First-principles data

[HSE06+D3(BJ)] C6H8N8Se8 (C2/m), at 3 GPa: theoretical energy gap = 0.00 eV
[HSE06] Tl2VSCl5 (I4mm, No. 107): theoretical energy gap = 1.99 eV
[HSE06] MgCdHg2Se4 (I-42m, No. 121): theoretical energy gap = 1.11 eV
[HSE06] B3P2As (Pmm2, No. 25): theoretical energy gap = 1.91 eV
[HSE06] scheelite LuPO4: theoretical energy gap = 7.83 eV; vs lab value: LuPO4 (I41/amd): band gap = 8.27 eV (approximate)
[HSEsol] Mn5Fe (Cm), -0.8% biaxial strain in the (100) plane: theoretical energy gap = 0.00 eV
[M06-HF] wolframite-type ScTaO4 (P2/c, No. 13), +2.4% uniaxial strain along [010], other dimensions held: theoretical energy gap = 12.75 eV
[HSE06] Mn4PAs3 (Pm), +1.2% uniaxial strain along [001]: theoretical energy gap = 0.00 eV
[GW (G0W0@r2SCAN)] ordered W0.75Mo0.25O3 (I4mm, No. 107), +1% biaxial strain in the (110) plane: theoretical energy gap = 1.13 eV
[PBEsol] Mo4GaTe4Se4 (F-43m, No. 216): theoretical energy gap = 0.00 eV
[HSE06] Ca2Ir3Si (R-3m, No. 166): theoretical energy gap = 0.00 eV
[HSEsol] SrTiO3 (I4/m): theoretical energy gap = 4.44 eV; vs lab value: SrTiO3 (cubic perovskite, Pm-3m): band gap = 3.2 eV